At the HSE06-D3(BJ)//r2SCAN+rVV10 level, the reaction OH* + aniline → NHPh* + H2O on amorphous WO3 with 4.1 OH per nm² (a model of tungsten's native oxide) (1.46 nm² cell) (remark: r2SCAN+rVV10 missed its lab check on barriers; from a constrained structure, not a true saddle; one patch of a glass that a learned potential made) shows an activation energy from the adsorbed state of 1.69 eV and a transition-state energy relative to the separated reactants of 0.58 eV.

According to RPBE//r2SCAN+rVV10, the etch step CH3Cl(g) → CH3 (on 1 Si) + Cl (on 1 Si) (CH3Cl breaking its C-Cl bond) on bare Si(100), with buckled dimers (p(2×2)) (1.18 nm² cell) (remark: not checked against measurements) has an activation barrier relative to the adsorbed state of 0.20 eV, a transition-state energy relative to the separated reactants of 0.20 eV and an activation barrier in the reverse direction of 2.75 eV.

At the HSE06-D3(BJ)//r2SCAN+rVV10 with a CCSD(T) cluster correction level, the etch step (*O)3Si(CH3) + HF(g) + H2O(g) → (*O)3SiF + CH4(g) + H2O(g) (HF replacing CH3, with H2O as the proton's relay) on amorphous SiO2 with 4.1 Si-CH3 per nm² (at the Si that starts bonded to O at 1.61, O at 1.64, O at 1.66 and C at 1.84 Å, whose 1.84 Å bond breaks, 1.45 nm² cell) (remark: r2SCAN+rVV10 missed its lab check on barriers; a lower path may exist; may include the release of crowding strain; one patch of a glass that a learned potential made; one site of one small amorphous model) shows an activation barrier relative to the adsorbed reactants of 2.69 eV, a transition-state energy relative to the separated reactants of 1.85 eV and an Ea,rev (from adsorbed products) of 4.00 eV.

According to ωB97M-V//r2SCAN+rVV10, the reaction O-H* + PH3 → O-PH2* + H2 on amorphous HfO2 surface with an OH density of 6.7 nm⁻² (supercell area of 1.19 nm²) (remark: r2SCAN+rVV10 missed its lab check on barriers; a lower path may exist; one patch of a glass that a learned potential made) has an activation energy from the adsorbed state of 2.65 eV and a transition-state energy relative to the separated reactants of 2.04 eV.

According to HSE06-D3(BJ)//r2SCAN+rVV10, the reaction GeH4(g) → GeH3* + H* (dissociative adsorption) at the two atoms of one dimer (bare Ge and bare Ge) on clean Ge(001)-2×1, strained by +1.5% in its plane (2.64 nm² cell) (remark: r2SCAN+rVV10 missed its lab check on barriers) has an activation barrier relative to the adsorbed state of 0.68 eV, a transition-state energy relative to the separated reactants of 0.18 eV, a ΔE‡_rev of 1.92 eV and an overall activation energy, largest rise from any state to a later one of 0.68 eV.

According to HSE06-D3(BJ)//r2SCAN+rVV10 with a ωB97M-V cluster correction, the reaction Si2H6(g) → SiH3* + SiH3* (dissociative adsorption; SiH3 goes to the Si atom and SiH3 to the Ge atom) at the two atoms of one dimer (bare Si and bare Ge) on Si0.5Ge0.5(001)-(2×1) with H background coverage around the reaction site, fully strained to Si (−2.0%) (surface supercell of 2.36 nm²) (remark: r2SCAN+rVV10 missed its lab check on barriers; one random arrangement of the alloy) has an activation barrier relative to the adsorbed state of 1.02 eV, a transition-state energy relative to the separated reactants of 0.34 eV, a ΔE‡_rev of 2.85 eV and an overall activation energy, largest rise from any state to a later one of 1.02 eV.

According to rev-vdW-DF2//r2SCAN+rVV10, the reaction NH3(g) → NH2* + H* (dissociative adsorption) at two neighbouring top atoms (bare Si and bare Si) on 4H-polytype SiC(0001) otherwise covered by H (surface supercell of 0.98 nm²) (remark: r2SCAN+rVV10 missed its lab check on barriers; a spin crossing wasn't calculated) has an activation barrier relative to the adsorbed state of 0.09 eV and a ΔE‡_rev of 1.84 eV.

According to r2SCAN+rVV10, the reaction HCl(g) → Cl* + H* (dissociative adsorption) at the two atoms of one dimer (bare As and bare As) on clean GaAs(001)-c(4×4)β (the dimer is the middle one of its block, 1.28 nm² cell) (remark: this method missed its lab check on barriers) has an activation barrier relative to the adsorbed state of 0.89 eV, a transition-state energy relative to the separated reactants of 0.69 eV, a ΔE‡_rev of 0.17 eV and an overall activation energy, largest rise from any state to a later one of 0.89 eV.

At the optB88-vdW//r2SCAN+rVV10 level, the reaction CH3O3S* + H2O → MeSO3H + OH* at a full inhibitor layer of methanesulfonic acid (bound by MeSO3H → CH3SO3* + ½ H2; 6.1 per nm²) on bare tungsten(110) (supercell area of 1.48 nm²) (remark: r2SCAN+rVV10 missed its lab check on layers' densities and losses; a higher saddle may lie on the way; a lower path may exist; includes a rearrangement of the surface; the top comes before the co-reactant splits) shows an activation energy from the adsorbed state of 1.99 eV.

At the rev-vdW-DF2//r2SCAN+rVV10 level, the reaction N-TiCl3* + NH3 → N-TiCl2(NH2)* + HCl (co-reactant's ligand exchange; following N-H* + TiCl4 → N-TiCl3* + HCl; the grafted Ti is bonded to one N and two NH of the surface) on TiN(111), with a full layer of NH in the places of the next N (surface supercell of 0.93 nm²) (remark: r2SCAN+rVV10 missed its lab check on barriers; a lower path may exist) shows an activation barrier relative to the adsorbed state of 1.54 eV, a transition-state energy relative to the separated reactants of 0.91 eV, an Ea,rev (from adsorbed products) of 0.08 eV and an effective energy barrier including the desorption step (largest climb from any state to any later state) of 1.68 eV.

According to rev-vdW-DF2//r2SCAN+rVV10, the etch step *Zr + *OH + HBr(g) → *Zr-Br + H2O(g) (HBr turning OH into H2O; once the site has reacted with 1 HBr) on bare monoclinic ZrO2(-111) (1.33 nm² cell) (remark: not checked against measurements) has an activation barrier relative to the adsorbed state of 0.06 eV, a transition-state energy relative to the separated reactants of -0.30 eV, a reverse activation barrier relative to the adsorbed products of 0.39 eV and an overall activation barrier including product desorption (maximum energy increase from any state to a subsequent one) of 0.42 eV.

At the rev-vdW-DF2//r2SCAN+rVV10 level, the ligand transfer F* + Si(CH3)3(NMe2) → NMe2* + SiF(CH3)3, which hands NMe2 to a top Al atom (originally bonded to 3 O and 3 F) on (0001) surface of fluorinated α-Al2O3, 15.3 F atoms/nm² (cell area 1.37 nm²) (remark: r2SCAN+rVV10 missed its lab check on barriers; a higher saddle may lie on the way; a surface atom is also pulled from its site) shows an activation barrier relative to the adsorbed state of 2.21 eV, a transition-state energy relative to the separated reactants of 1.79 eV and a reverse activation barrier relative to the adsorbed products of 0.46 eV.

At the rev-vdW-DF2//r2SCAN+rVV10 level, the reaction C5H13O2Si* + H2O → C5H14O3Si + H* at a full inhibitor layer of trimethoxy(propyl)silane (bound by Si(nPr)(OMe)3 + H* → SiC5H13O2* + CH4O; 1.6 per nm²) on amorphous Ta2O5 surface with an OH density of 4.7 nm⁻² (supercell area of 1.27 nm²) (remark: r2SCAN+rVV10 missed its lab check on layers' densities and losses; one patch of a glass that a learned potential made; other bonds change too; the slab has a lower form) shows an activation energy from the adsorbed state of 2.47 eV, a transition-state energy relative to the separated reactants of 1.97 eV, a reaction energy before product desorption, relative to the separated reactants of -0.10 eV, a ΔE, separated reactants → separated products of 1.37 eV and a desorption energy of the gaseous by-product of 1.46 eV.

At the rev-vdW-DF2//r2SCAN+rVV10 level, the reaction Zn (adatom) + Al (top layer) → Zn (top layer) + Al (adatom) (an adatom's exchange into the top layer) on clean AlAs(110) (1.36 nm² cell) (remark: not checked against measurements) shows an activation energy barrier (Ea) of 1.52 eV and a ΔE‡_rev of 0.73 eV.

According to HSE06-D3(BJ)//r2SCAN+rVV10, the ligand transfer F* + SiCl4 → Cl* + SiFCl3, which hands Cl to a top Al atom (originally bonded to 6 F; already with 1 Cl in place of as many F) on α-AlF3(01-12) at the hexacoordinated surface site (cell area 1.92 nm²) (remark: r2SCAN+rVV10 missed its lab check on barriers) has an activation barrier relative to the adsorbed state of 1.85 eV, a transition-state energy relative to the separated reactants of 1.25 eV and a reverse activation barrier relative to the adsorbed products of 0.85 eV.

At the rev-vdW-DF2 on r2SCAN+rVV10 geometries level, the reaction Ca-O + H2O → Ca-OH + H-O of one molecule with one Ca-O bond in a-CaMgSi2O6 (one representative scissile bond (2.27 Å), attacked Ca centre bound to 6 O, leaving-group O bound to 1 Si and 2 Ca at 117° and 135° to the scissile bond) (remark: barely checked against measurements; a learned potential made the glass; other bonds change too; probably about 0.2 eV too low, to judge by coupled cluster on molecules; the search is unsure in glasses with a metal; includes the molecule's move from another atom, where it may react more easily; the attacked bond doesn't fully break) shows a reaction barrier measured from the molecule's most stable state beside the bond of 1.95 eV.

According to rev-vdW-DF2//r2SCAN+rVV10, the etch step *CuF + *F → CuF2(g) (the Cu is an adatom, and takes F from the terrace) on Cu(100) with a terrace F coverage of 3.9 nm⁻² (cell area 1.01 nm²) (remark: not checked against measurements; a higher saddle may lie on the way) has a forward activation energy of 0.17 eV and a reverse activation barrier relative to the adsorbed products of 0.42 eV.

According to r2SCAN on r2SCAN+rVV10 geometries, the reaction Si-O + H2O → Si-OH + H-O of one molecule with one Si-O bond in a-Na2Si2O5 (one typical bond, r(Si–O) = 1.63 Å, CN(attacked Si) = 4 O, CN(leaving O) = 2 Si + 1 Na, θ at O = 117°, 122° relative to the bond) (remark: barely checked against measurements; a learned potential made the glass; other bonds change too; probably about 0.2 eV too low, to judge by coupled cluster on molecules; the search is unsure in glasses with a metal; the highest of 2 saddles; includes the molecule's move from another atom, where it may react more easily; a higher saddle may lie on the way) has a reaction barrier measured from the molecule's most stable state beside the bond of 2.17 eV.

At the r2SCAN+rVV10 level, the reaction CCTBA → Co2(CO)5(C6H10)* + CO* (CCTBA = dicobalt hexacarbonyl tert-butylacetylene) on bare Ru(0001) (1.01 nm² cell) (remark: this method missed its lab check on barriers; a lower path may exist; the adsorbed molecule has a nearly broken bond) shows an activation energy from the adsorbed state of 0.38 eV.

At the rev-vdW-DF2//r2SCAN+rVV10 level, the reaction N2H4(g) → N2H3* + H* (dissociative adsorption; N2H3 goes to the Ga atom and H to the N atom) at two bonded surface atoms (bare Ga and bare N) on clean GaN(11-20) (1.14 nm² cell) (remark: r2SCAN+rVV10 missed its lab check on barriers) shows an energy barrier relative to the adsorbed reactants of 1.62 eV, a transition-state energy relative to the separated reactants of -0.36 eV and a barrier ΔE‡ to the back reaction of 1.57 eV.

At the rev-vdW-DF2//r2SCAN+rVV10 level, the reaction Hf(OiPr)4 → Hf(OiPr)3* + OiPr* (with further changes of bonds; Hf(OiPr)4 = tetraisopropoxohafnium) on bare TiSi2 (C54) (001) (supercell area of 1.57 nm²) (remark: r2SCAN+rVV10 missed its lab check on barriers; a higher saddle may lie on the way; a lower path may exist; includes a rearrangement of the surface; other bonds change too; the slab has a lower form) shows an activation energy from the adsorbed state of 0.70 eV.

According to HSE06-D3(BJ)//r2SCAN+rVV10, the ligand transfer Cl* + H(Me2amd) → Me2amd* + HCl (Me2amd = N,N'-dimethylacetamidinate), which hands Me2amd to a top Cu atom (originally bonded to 4 Cl) on CuCl2(001) (cell area 1.67 nm²) (remark: r2SCAN+rVV10 missed its lab check on barriers; a higher saddle may lie on the way; a lower magnetic state may exist; a lower path may exist; a surface atom is also pulled from its site; its electronic state is in doubt; the saddle may be that of another motion) has an activation barrier relative to the adsorbed state of 2.21 eV, a transition-state energy relative to the separated reactants of 1.74 eV and a reverse activation barrier relative to the adsorbed products of -0.13 eV.

According to r2SCAN+rVV10, the reaction O-H* + MoF6 → O-MoF5* + HF on Mo native oxide, modeled as a-MoO3 with 4.1 OH/nm² (supercell area of 1.46 nm²) (remark: this method missed its lab check on barriers; a higher saddle may lie on the way; an unconfirmed saddle; one patch of a glass that a learned potential made) has an activation energy from the adsorbed state of 1.14 eV and a transition-state energy relative to the separated reactants of 0.65 eV.

According to r2SCAN+rVV10, the etch step *Sr + *OH + HBr(g) → *Sr-Br + H2O(g) (HBr turning OH into H2O, with its Br going to Sr) on hydroxylated tetragonal SrTiO3(001), SrO-ended, with 3.3 OH that bridge two Sr and 3.3 lattice OH per nm² (1.21 nm² cell) (remark: not checked against measurements; no saddle was found; the surface is metastable, as it has a lower form) has an activation barrier relative to the initial state of 0.00 eV and an overall activation barrier including product desorption (maximum energy increase from any state to a subsequent one) of 0.62 eV.